First-principles data

* C12H16NiO2Se8 (P-1): HSE06+D3(BJ) (remark: doubtful: it relaxed to a cell whose proportions differ from the given one's by over 8%) calculated smallest direct gap 0.913 eV, hole mass (harmonic mean over directions) 2.578 m_e
* LiO6OsSc2 (P2_1/c), +1.5% biaxial strain in the (001) plane: GGA-PBEsol volume 10 Å³/atom
* Sb2S2Se (R-3m): rev-vdW-DF2 lowest optical phonon at the zone centre (negative if imaginary) 56.33 cm⁻¹
* Cl6NbV (Fm-3m): PBEsol+SOC density of states within about 0.2 eV of the Fermi level 0.528 states/eV per atom, largest spin moment on one atom 2.299 μB, largest orbital moment on one atom, in size 0.067 μB